{"compound": "B1 indium nitride", "system": "in the ScN lattice", "method": "PBE", "isotropic shear modulus μ (Hill approximation) [GPa]": 136.7, "Young's modulus E in the Hill approximation [GPa]": 352.3, "elastic tensor component C11 [GPa]": 465.7, "elastic tensor component C12 [GPa]": 183.3, "elastic tensor component C44 [GPa]": 133.9}
{"compound": "rhombohedral zinc hafnium tin oxide Zn₂HfSnO₆", "space_group": "R3, no. 146", "system": "biaxial ε∥ = -1.6%, (101̄0) plane", "method": "PBE", "cell length c [Å]": 14.18, "crystal density [g/cm³]": 7.482, "average distance from each atom to its closest neighbor [Å]": 2.003, "minimum distance from Hf to its nearest neighbors [Å]": 2.045, "distance from Hf to its farthest first-shell neighbor [Å]": 2.154, "strain component in the direction normal to (101̄0) [%]": 1.242}
{"compound": "orthorhombic ordered AlP₀.₅As₀.₅", "space_group": "Pmn2₁, no. 31", "method": "PBEsol", "calculated direct band gap [eV]": 1.566}
{"compound": "cubic TaW₂Re intermetallic", "space_group": "F4̄3m, no. 216", "method": "PBE", "remark": "doubtful", "N(E) within ~0.2 eV of EF [states/eV per atom]": 0.441}